First-principles data

DFT-r2SCAN run on ScHf3Cu2 (P4mm) finished: Im ε_inter at ħω = 3 eV = 15, Im ε_inter at ħω = 5 eV = 8.8
r2SCAN+rVV10 run on La8P3OSe4 (R-3m) finished: occupation n_2p per O atom = 4.9, O 2p-band center vs. E_F (occupied states) = -4.50 eV, occupation n_4p per Se atom = 4.5, Se 4p-band center vs. E_F (occupied states) = -4.09 eV